Simulation summary

At the r2SCAN's bands fitted to HSE06's (with spin-orbit coupling) level, Li6BeO4 (space group Pban) (temperature: 300, bands: hse06, carriers: holes, doping: 19) shows an energy gap E_g of the band structure used, at the HSE06+SOC level of 7.20 eV.

According to r2SCAN's bands fitted to HSE06's (with spin-orbit coupling), AlPN2 (space group #9) (temperature: 300, bands: hse06, carriers: holes, doping: 19) has an energy gap E_g of the band structure used, at the HSE06+SOC level of 3.15 eV.

At the r2SCAN's bands fitted to HSE06's (with spin-orbit coupling) level, MgHgO2 (space group #166) (temperature: 300, bands: hse06, carriers: holes, doping: 19) shows an energy gap E_g of the band structure used, at the HSE06+SOC level of 3.17 eV.

According to r2SCAN's bands fitted to HSE06's (with spin-orbit coupling), KBeB2N3 (space group Cmcm) (temperature: 300, bands: hse06, carriers: holes, doping: 19) has an energy gap E_g of the band structure used, at the HSE06+SOC level of 2.91 eV.

At the r2SCAN's bands fitted to HSE06's (with spin-orbit coupling) level, La2InAlH12 (space group #148) (temperature: 300, bands: hse06, carriers: holes, doping: 19) shows an energy gap E_g of the band structure used, at the HSE06+SOC level of 2.74 eV.

According to r2SCAN's bands fitted to HSE06's (with spin-orbit coupling), Zn3Al2Te6 (space group #146) has an energy gap E_g of the band structure used, at the HSE06+SOC level of 2.24 eV.

According to r2SCAN's bands fitted to HSE06's (with spin-orbit coupling), Li4MgSeS2 (space group #166) (temperature: 300, bands: hse06, carriers: holes, doping: 19) has an energy gap E_g of the band structure used, at the HSE06+SOC level of 4.06 eV.

At the r2SCAN's bands fitted to HSE06's (with spin-orbit coupling) level, ZnBe2S3 (space group #44) (temperature: 300, bands: hse06, carriers: holes, doping: 19) shows an energy gap E_g of the band structure used, at the HSE06+SOC level of 3.98 eV.

According to r2SCAN's bands fitted to HSE06's (with spin-orbit coupling), phenakite (beryllium silicate) (temperature: 300, bands: hse06, carriers: holes, doping: 19) has an energy gap E_g of the band structure used, at the HSE06+SOC level of 7.89 eV.

According to r2SCAN's bands fitted to HSE06's (with spin-orbit coupling), HfGeTe4 (space group #36) (temperature: 600, bands: hse06, carriers: holes, doping: 19) has an energy gap E_g of the band structure used, at the HSE06+SOC level of 0.64 eV.

At the r2SCAN's bands fitted to HSE06's (with spin-orbit coupling) level, LiCoSeS (space group #156) (temperature: 300, bands: hse06, carriers: holes, doping: 19) shows an energy gap E_g of the band structure used, at the HSE06+SOC level of 1.39 eV.

At the r2SCAN's bands fitted to HSE06's (with spin-orbit coupling) level, palladium chloride (space group #12) (temperature: 300, bands: hse06, carriers: holes, doping: 19) shows an energy gap E_g of the band structure used, at the HSE06+SOC level of 2.21 eV.